First-principles data

When a neutral Ag-on-Si antisite defect (site 2 of 2) in La<sub>2</sub>AgSi<sub>3</sub> (lanthanum silver silicide) (No. 69) (24-atom cell) is calculated with r2SCAN, the mean outward shift of the defect site's first shell of neighbours is 0.093 Å and the largest shift of a host atom is 0.127 Å.
We ran WC on the (110) surface of LaPtAs (I41md) (4.5 Å film) and found that its work function is 3.25 eV.
When a neutral vacancy on the Th sublattice in ThPtAl intermetallic (No. 157) (54-atom cell) is calculated with r2SCAN, the density of states within about 0.4 eV of the Fermi level is 0.485 states/eV per atom.
We ran LDA on substitutional Pb on the Ga site in a sheet of In<sub>3</sub>GaSe<sub>3</sub>S (1 in 4) (remark: doubtful: it includes the strain energy of another functional's geometry) and found that its substitution energy is 1.33 eV.
When RbKC<sub>2</sub> (rubidium potassium carbide) (No. 62) is calculated with PET-MAD-S 1.6 (machine-learned potential), the bulk modulus is 21 GPa.
When AgAlSe<sub>2</sub> (silver aluminum selenide) (No. 84) is calculated with SevenNet-l3i5 (machine-learned potential), the energy of formation is -0.60 eV per atom.
When a (110)-oriented surface of WPd<sub>5</sub>Cu<sub>4</sub> intermetallic (No. 123) (5.9 Å film) is calculated with PBEsol (remark: doubtful), the density of states within about 0.2 eV of the Fermi level is 0.720 states/eV per atom.
When substitutional Ir on the Co site in CoNi<sub>3</sub>Ge<sub>2</sub>Si<sub>2</sub> (No. 38) (1 in 4) is calculated with r2SCAN, the lattice constant a is 3.275 Å, the lattice constant b is 6.278 Å, the lattice constant c is 9.501 Å, the mean distance from the doped site to its 6 nearest neighbours is 2.469 Å and the change in volume per atom is 1.556 %.
We ran r2SCAN on CaNi4Au8 (C2/m) and found that its lattice constant a is 10.39 Å, its lattice constant b is 8.975 Å and its lattice constant c is 5.245 Å.
We ran CAM-B3LYP on substitutional W on the Ag site in AgNCO (No. 11) (1 in 8) and found that its calculated widest gap near the Fermi level is 4.394 eV, its calculated gap between filled and empty levels is 4.394 eV, its net spin moment of the cell is 5 μB and its largest spin moment on one atom is 2.301 μB.
We ran HISS on substitutional Ge on the Si site in SrIrSi (strontium iridium silicide) (No. 198) (1 in 8) and found that its density of states within about 0.4 eV of the Fermi level is 0.478 states/eV per atom.
We ran r2SCAN+SOC on a (001)-oriented surface of ZrGa<sub>2</sub>Al<sub>3</sub> intermetallic (No. 15) (7.8 Å film) and found that its density of states within about 0.2 eV of the Fermi level is 0.299 states/eV per atom.
When a (11-20)-oriented surface of La<sub>5</sub>As<sub>4</sub>Bi (No. 166) (4.4 Å film) is calculated with PBEsol, the ionization potential is 3.62 eV.
When the (010) surface of Pd3Au2Al (Cmmm) (6.2 Å film) is calculated with LDA, the work function is 5.24 eV.
We ran HSE06 on substitutional Pb on the Sr site in Sr<sub>2</sub>CuO<sub>3</sub> (strontium copper oxide) (No. 71) (1 in 10) (remark: doubtful: it includes the strain energy of another functional's geometry) and found that its substitution energy is 4.11 eV.
We ran GFN1-xTB (tight binding) on InAl<sub>3</sub>As<sub>2</sub>P<sub>2</sub> (No. 25) and found that its bulk modulus is 67 GPa.